DFT results

LaY5Al2O12 (space group Cm) / DFT-PBEsol / electron band mass: 0.50 m0
Nb3VO8 (space group Cmmm), uniaxially strained by -2% along [010] / DFT (r2SCAN) (remark: not the ground state; doubtful: the result may have an error that comes from the set-up or the analysis) / largest local magnetic moment (spin contribution): 1.732 Bohr magnetons
TiTaCoAl3 (space group Amm2) / DFT-PBEsol / cell volume per atom: 14.6 A^3/atom
Mg2ZnO3 (space group P-3m1), +1.6% uniaxial strain along [1-100] / DFT (LDA) / E_strained − E_unstrained: 1.998 meV/atom / uniaxial stress σ (positive in tension): 4.243 GPa